DFT results

orthorhombic InRaSb (space group Pnma) was studied in r²SCAN+rVV10, where its plasma frequency equals 0.93 eV, its rms Fermi velocity equals 4.80 ×10⁵ m/s, its resistivity times mean free path equals 291 ×10⁻¹⁶ Ω m², its lowest plasma frequency equals 0.55 eV, its highest plasma frequency equals 1.30 eV and its resistivity times mean free path along best axis equals 162 ×10⁻¹⁶ Ω m².

Within r²SCAN, orthorhombic MoNb<sub>4</sub>Rh<sub>5</sub> (space group Pmmm) is found to have a states at the Fermi level of 0.81 per eV per atom.

Within r²SCAN, monoclinic AgAlMg<sub>5</sub> (space group C2/c) is found to have a mean Bader basin volume (Mg) of 11.0 Å³, a mean Bader basin volume (Ag) of 43.4 Å³ and a mean Bader basin volume (Al) of 44.4 Å³.

rhombohedral Mg<sub>2</sub>Pd<sub>3</sub>Si<sub>2</sub> (space group R3m) was studied in r²SCAN, where its formation energy equals -0.56 eV per atom.

tetragonal AlNi<sub>6</sub>Si (space group P4/mmm) was studied in r²SCAN, where its formation energy equals -0.39 eV per atom.

Within r²SCAN, tetragonal Ba<sub>2</sub>Cu<sub>2</sub>LaNbO<sub>8</sub> (space group I4/mcm) is found to have a mean electron effective mass of 0.97 electron masses.

tetragonal In<sub>2</sub>Pt<sub>8</sub>Sb (space group P4/mmm) was studied in r²SCAN, where its electrons per atom (filled shells, Sb 5s) equals 1.5, its band centre from the Fermi level (filled shells, Sb 5s) equals -10.64 eV, its electrons per atom (filled shells, Sb 5p) equals 3.3 and its band centre from the Fermi level (filled shells, Sb 5p) equals -4.69 eV.

Within r²SCAN, rhombohedral Fe<sub>3</sub>MnSi<sub>4</sub> (space group R3) is found to have a magnetisation of 0.68 T and a spin polarisation at Fermi level of -80 %.

Within r²SCAN+U, FrUI6 (space group C2, No. 5) is found to have a theoretical band gap of 0.99 eV.

orthorhombic FeGe<sub>4</sub>La<sub>2</sub>Ni (space group Amm2) was studied in r²SCAN, where its electrons per atom (filled shells, La 5d) equals 2.2, its band centre from the Fermi level (filled shells, La 5d) equals -2.69 eV, its electrons per atom (filled shells, La 4f) equals 0.2, its band centre from the Fermi level (filled shells, La 4f) equals -1.77 eV, its electrons per atom (filled shells, Fe 3d) equals 6.7 and its band centre from the Fermi level (filled shells, Fe 3d) equals -2.63 eV.

orthorhombic CoN<sub>4</sub>SrZr<sub>2</sub> (space group Cmcm) was studied in r²SCAN, where its largest spin moment within a sphere equals 1.86 μB.

Within r²SCAN, Hf3V4P4 (space group Immm) is found to have an absorption of a small sphere in water (400 to 700 nm) of 14 μm²/μm³ and an absorption of a small sphere in water (700 to 1350 nm) of 4.1 μm²/μm³.